Computed values

Within r2SCAN + T-matrix and Boltzmann transport, a Si(N) center in aluminium nitride (direction-averaged, q = -1, n_def = 1e20 cm⁻³, carrier-phonon scattering not included) (remark: this method missed its lab check on dopants that give free carriers; the defect's scattering is probably a little low; the change in the bonds probably reaches beyond the atoms calculated) is found to have a κL at 200 K of 218 W/mK, a κL at 400 K of 113 W/mK and a κL at 600 K of 80.0 W/mK. the I-transfer step from adsorbed MoOI to the Mo(110) surface, MoOI* → MoO* + I* was studied in r2SCAN+rVV10//rev-vdW-DF2 (remark: the same calculation in rev-vdW-DF2 missed its lab check), where its forward barrier Ea,fwd, referenced to the adsorbed reactant equals 0.35 eV. Within r2SCAN-D4//ωB97X-D3(BJ), gaseous Nb(NtBu)Br (name: bromo(tert-butylimido)niobium) (remark: not checked against measurements) is found to have a vertical IE of 6.89 eV, an AIE of 6.73 eV, a vertical electron affinity (VEA) of 1.08 eV, an adiabatic EA of 1.49 eV and a vertical electron detachment energy of the anion of 1.81 eV. bulk solid SiH3I (crystalline molecular solid, P21/c symmetry, primitive-cell Z = 4) was studied in PBE0-D4//rev-vdW-DF2 (remark: the same calculation in rev-vdW-DF2 missed its lab check on differences between like compounds; melting and decomposition are ignored), where its log10(p_vap/Pa) at -100 °C equals -0.9, its log10(p_vap/Pa) at -50 °C equals 2.2, its log10(p_vap/Pa) at 0 °C equals 4.2, its log10(p_vap/Pa) at 25 °C equals 4.9 and its sublimation temperature T_sub at a vapour pressure of 1 mmHg equals 221 K. Within LAK on r2SCAN geometries, an O atom (bonded to 1 In, 1 Ga and 1 Zn; 3.33 Å from the defect) at an O vacancy (charge +2; the missing O was bonded to 1 In, 1 Ga and 1 Zn; nearest metals Zn at 2.0 Å, Ga at 2.5 Å, In at 2.5 Å, Zn at 3.2 Å and Ga at 3.6 Å) in amorphous indium gallium zinc oxide with an atomic ratio of In:Ga:Zn = 4:2:3 (remark: such values missed their lab check; a learned potential made the glass) is found to have a ¹⁷O quadrupole coupling C_Q (eQV_zz/h) of 3.04 MHz. Within DFT (r2SCAN), an O atom (bonded to 3 In; 3.74 Å from the defect) at interstitial H (charge -1; as a hydroxyl; nearest metals In at 2.3 Å, Zn at 2.4 Å, In at 2.5 Å, Zn at 2.5 Å and In at 2.7 Å) in amorphous indium gallium zinc oxide with an atomic ratio of In:Ga:Zn = 4:1:1 (remark: such values missed their lab check; a learned potential made the glass; it may ionize in a larger cell; metals trap two of the electrons, and in HSE06 such forms are almost never as stable as charge +1) is found to have a ¹⁷O quadrupole coupling C_Q (eQV_zz/h) of 2.77 MHz and an electric field gradient asymmetry parameter of 0.35. The H(i)-Au(Si) associate in elemental silicon (charge state -1, C1 symmetry, close to Cs) was studied in RPBE at r2SCAN's lattice, where its H-Au bond distance at the defect in the 64-site cell with one k-point equals 1.645 Å. An O atom (bonded to 2 In and 1 Zn; 2.52 Å from the defect) at an O vacancy holding two H (charge 0; as two H on metals; the missing O was bonded to 2 In and 1 Ga; nearest metals Ga at 1.7 Å, In at 2.0 Å, In at 2.4 Å, Ga at 3.3 Å and Zn at 3.8 Å) in reduced-density amorphous InGaZnO4 (ρ = 4.75 g cm⁻³) was studied in DFT (r2SCAN) (remark: such values missed their lab check; a learned potential made the glass), where its ¹⁷O quadrupole coupling C_Q (eQV_zz/h) equals 5.30 MHz and its electric field gradient asymmetry parameter equals 0.64. The reaction Hf(OtBu)4 → Hf(OtBu)3* + OtBu* (Hf(OtBu)4 = tetrakis(tert-butoxo)hafnium) at a full inhibitor layer of pyridine (bound by pyridine → C5H4N* + ½ H2; 4.7 per nm²), less one molecule per cell, on bare W(110) (1.48 nm² cell, gas at 10 Pa) was studied in transition-state theory on r2SCAN+rVV10 (remark: not checked against measurements; from a constrained structure, not a true saddle; the inhibitors move aside, over an unknown barrier; with estimated vibrations), where its log₁₀ of the Arrhenius prefactor for the surface reaction starting from the adsorbed state, in s⁻¹, at 250 °C equals 9.8 and its log10(k/s⁻¹) from the adsorbed state at 250 °C equals -21.4. Within ωB97X-D3(BJ), gaseous Se(CF3)Cl⁻ (doublet, anion of: chloro(trifluoromethyl)selenium) is found to have an interatomic distance d(Se-C) of 1.928 Å, an interatomic distance d(Se-Cl) of 2.722 Å and a C–Se–Cl valence angle of 91 °. dissociative ionization of gaseous SiOFBr into SiFBr + O⁺ + 2 e⁻ by electron impact was studied in r2SCAN-D4//ωB97X-D3(BJ) (remark: not checked against measurements), where its reaction threshold energy from thermochemistry at 0 K equals 19.25 eV. Within r2SCAN+rVV10, the tetragonal (P42/nmc) phase of Hf0.5Zr0.5O2 doped with Sr on 9.38% of cation sites, with 4.69% of the O sites vacant for charge compensation (stress-free, Zr15Hf14Sr3O61 SQS supercell, one configuration) (remark: the tetragonal cell is distorted, and is tetragonal only on average; nearer to cubic than to tetragonal) is found to have a mass density ρ of 7.838 g cm⁻³. The etch step *HfF2 + HF(g) → *HfF2-F + H (on 1 O) (HF splitting its H-F bond; once the site has reacted with 2 HF) on clean monoclinic HfO2(001) surface (1.06 nm² surface cell) was studied in ωB97M-V//r2SCAN+rVV10 (remark: not checked against measurements; a barrierless path may exist; a higher saddle may lie on the way; a lower path may exist; the saddle covers only a later part of the step; the saddle may be that of another motion; the surface is metastable, as it has a lower form), where its ΔE‡ relative to the adsorbed state equals 0.36 eV and its saddle-point energy relative to the separated reactants equals -0.25 eV. a free-standing (011) slab of antipolar orthorhombic (Pbca) ZrO2 with 12 cation layers (orientation given in the axes of a 10.1 × 5.3 × 5.1 Å cell, both faces clean) was studied in r2SCAN+rVV10 (remark: the same calculation in HSE06 missed its lab check; the k-mesh can miss a band edge), where its ionization energy from the bulk VBM averaged over both surfaces equals 6.79 eV. An O atom (bonded to 1 Al at 1.78 Å, 1 Ga at 1.86 Å and 1 In at 2.14 Å; 0.3 Å into the In0.5Ga0.5As from the interface) in a stack of Al2O3/In0.5Ga0.5As(001) with the substrate ending in a cation plane was studied in hybrid DFT (HSE06) (remark: one small model of the interface; the alloy is an ordered stand-in), where its ground-state IAO charge of O equals -0.86 e. Pt monovacancy in a freestanding 1T-phase PtSe2 monolayer was studied in rev-vdW-DF2 (remark: depends on the cell's size; not checked against measurements), where its formation energy for charge state q = 0, with μ_Pt from face-centered cubic Pt equals 3.13 eV, its energy of formation when neutral, platinum-rich environment equals 3.13 eV and its energy of formation when neutral, selenium-rich environment equals 2.25 eV. aqueous-phase [VOCl2(OH)(H2O)]− (distorted trigonal bipyramidal, doublet) was studied in B3LYP-D4/C-PCM with no outer waters, where its minimum vanadium-to-chlorine bond distance equals 2.354 Å, its longest V–Cl bond length equals 2.371 Å, its V–O bond length for the oxo ligand equals 1.601 Å, its V–OH bond length equals 1.877 Å and its V–OH2 bond length equals 2.131 Å. An F atom (bonded to 3 Rh of the surface) of reacted SF6 (split into F3S (on Rh) and 3 × F (on Rh)) on bare (111)-oriented rhodium surface (adsorbed at a surface density of 1.01 × 10¹⁴ per cm²) was studied in r2SCAN on r2SCAN+rVV10 geometries (remark: other products may be lower), where its ground-state Bader charge of F equals -0.63 e, its q_Bader(F) with the core hole (hole charge included) equals -0.04 e and its ΔN_Bader of the adsorbate (core-hole state minus ground state, overestimates charge transfer) equals 0.46. An O atom (bonded to 1 In, 1 Ga and 2 Zn; 2.85 Å from the defect) at interstitial H (charge -1; as a hydroxyl; nearest metals Zn at 2.3 Å, Ga at 2.4 Å, Zn at 2.7 Å, In at 2.8 Å and Ga at 2.8 Å) in amorphous indium gallium zinc oxide with an atomic ratio of In:Ga:Zn = 3:1:2 was studied in LAK on r2SCAN geometries (remark: such values missed their lab check; a learned potential made the glass; it may ionize in a larger cell; metals trap two of the electrons, and in HSE06 such forms are almost never as stable as charge +1; includes a lasting rearrangement of the glass), where its ¹⁷O quadrupole coupling C_Q (eQV_zz/h) equals -1.96 MHz. 180° domain wall on (010) in ferroelectric orthorhombic Pca2_1 Hf0.5Zr0.5O2 with La substituted for Hf at the wall (with the tetragonal pattern kept and the polar layers in register, cations ordered in planes that alternate along c, at +1% biaxial strain across the polar axis, charge -1, defect at (0, 0, 0) of the non-polar parent's cell, one defect per 53 Å² of wall) was studied in HSE06 on r2SCAN+rVV10 geometries (remark: not checked against measurements; uncorrected for its images' field, which can attract the wall), where its defect–domain-wall binding energy (positive = attractive) equals 0.140 eV and its unsigned energy difference of the defect between the two domains equals 0.001 eV. The reaction Ru(dmbd)(CO)3 → C9H9O3Ru* + H* (by C-H scission; Ru(dmbd)(CO)3 = tricarbonyl(2,3-dimethylbutadiene)ruthenium) on bare C54-TiSi2(001) slab (1.57 nm² supercell, gas pressure 10 Pa) was studied in transition-state theory on rev-vdW-DF2//r2SCAN+rVV10 (remark: this method missed its lab check on sticking probabilities; assumes that the H is carried off; other bonds change too; the slab has a lower form), where its log10 of the site-normalized net reaction rate in s⁻¹ at 150 °C, with competing channels neglected equals 0.0, its log10 of the site-normalized net reaction rate in s⁻¹ at 250 °C, with competing channels neglected equals 2.2, its log10 of the site-normalized net reaction rate in s⁻¹ at 350 °C, with competing channels neglected equals 3.6 and its log10 of the site-normalized net reaction rate in s⁻¹ at 450 °C, with competing channels neglected equals 4.0. Within optB88-vdW//r2SCAN+rVV10, MoOCl4 adsorbed on a full inhibitor layer of trimethoxy(propyl)silane (bound by Si(nPr)(OMe)3 + H* → SiC5H13O2* + CH4O; 2.8 per nm²), less one molecule per cell, on a-SiO2 slab with 4.1 surface OH per nm² (1.45 nm² supercell) (remark: not checked against measurements; one patch of a glass that a learned potential made; the slab has a lower form) is found to have a ΔE_ads for the molecularly adsorbed state (negative = stable) of -1.23 eV. the fragmentation of an isolated RuCl2(OH) molecule into RuCl2⁻ and OH upon electron attachment was studied in B2GP-PLYP-D3(BJ)//ωB97X-D3(BJ) (remark: not checked against measurements; a ground state's spin is unsure), where its reaction threshold energy from thermochemistry at 0 K equals -0.20 eV. Within LC-ωPBE-D3(BJ)/SMD//B3LYP-D4, the oxidation of the Si-Si bond in the silicon cluster model SiH(SiH3)F-SiH3 by H2O2 in aqueous solution (3 more waters included explicitly, 1 mol dm⁻³ etchant, oxidation proceeds stepwise) (remark: this method missed its lab check; the change with temperature is unreliable) is found to have a log10 k (Eyring, per bond, k in s⁻¹, 80 °C, 1 M etchant) of -1.8. A Ru atom (bonded to 8 C) of intact adsorbed RuCpEt(CO)2 on amorphous Al2O3 with 7.2 OH per nm² (coverage 0.90 per nm²) was studied in HSE06 ΔSCF on r2SCAN+rVV10 geometries (remark: not checked against measurements; one small patch, and a learned potential made the glass; the surface is metastable, as it has a lower form; less sure for a transition metal in a compound), where its core-level Ru 3d5/2 binding-energy shift (relative to Ru bonded to 8 C in gaseous RuCpEt(CO)2) equals -0.01 eV. hcp Ru(0001) with 7.9 O atoms per nm², deposited at random and annealed (mean of 2 samples, 101 Å² surface cell) was studied in DFT (r2SCAN), where its mean Ru-O nearest-neighbour distance for bonds between added atoms and the substrate equals 2.00 Å. Within r2SCAN-D4//ωB97X-D3(BJ), the gas-phase dissociation SnCl2(OiPr) → SnCl(OiPr) + Cl (remark: not checked against measurements) is found to have a BDE at 0 K of 2.02 eV. Within DFT (r2SCAN), an O atom (bonded to 2 In and 1 Zn; 3.70 Å from the defect) at interstitial H (charge +1; as a hydroxyl; nearest metals Zn at 2.4 Å, Zn at 2.4 Å, Zn at 2.6 Å, Zn at 2.7 Å and Zn at 2.7 Å) in non-crystalline In-Zn oxide of metal composition In:Zn = 1:5 (remark: not checked against measurements; a learned potential made the glass; without the cell's charged background, about 0.2 eV higher per unit of positive charge; with the core hole its sign may differ) is found to have an initial-state O 1s core-level shift (CLS) from the mean O binding energy in the defect-free film of -0.44 eV and an initial-state O 1s core-level shift (CLS) from the same atom's binding energy in the pristine structure of 0.13 eV. β-Ga2O3 (C2/m) with Nb on 8.33% of the Ga sites (3.2×10²¹ cm⁻³) (periodic array of neutral dopants, site beside 6 O, at the undoped r2SCAN lattice, site symmetry m, no spin-orbit coupling) was studied in LAK on r2SCAN geometries (remark: not checked against measurements; dopant states pin the Fermi level, so the carrier count is an estimate), where its energy shift of the top of the valence band on doping, with the cores of the host atoms lined up equals -0.087 eV, its unfolded weight at the valence band edge Ev equals 96 %, its percentage contribution of niobium to the valence band maximum (VBM) equals 0.2 %, its valence band edge spin splitting (minority minus majority) equals 0.016 eV, its CBM shift upon doping, with host-core alignment equals 0.275 eV and its remaining spectral weight at the bottom of the conduction band equals 69 %. Within r2SCAN+rVV10//rev-vdW-DF2, the H-transfer step from adsorbed CH2CHCHC to the Ir(111) surface, CH2CHCHC* → CHCHCHC* + H* (remark: the same calculation in rev-vdW-DF2 missed its lab check) is found to have a forward barrier Ea,fwd, referenced to the adsorbed reactant of 0.43 eV. An O atom (bonded to 3 Zn at 1.87 to 1.93 Å) in non-crystalline Ga-Zn oxide of metal composition Ga:Zn = 1:5 (melt-quench model no. 2, without defects) was studied in HSE06 on r2SCAN geometries (remark: such values missed their lab check; a learned potential made the glass), where its ¹⁷O quadrupole coupling C_Q (eQV_zz/h) equals 3.20 MHz. Sc in place of Hf at the 180° domain wall on (100) in polar orthorhombic (Pca21) Hf0.5Zr0.5O2 (with the tetragonal pattern reversed and the polar layers in register, cations ordered in planes that alternate along c, charge -1, defect at (0, 0, 0) of the non-polar parent's cell, one defect per 51 Å² of wall) was studied in r2SCAN+rVV10, where its shortest bond distance around Sc at the energetically preferred domain-wall site equals 2.04 Å, its Sc Bader charge at the energetically favoured wall site equals 2.12 e, its min. Sc bond length (preferred domain) equals 2.05 Å and its Sc Bader charge in the more stable domain equals 2.14 e.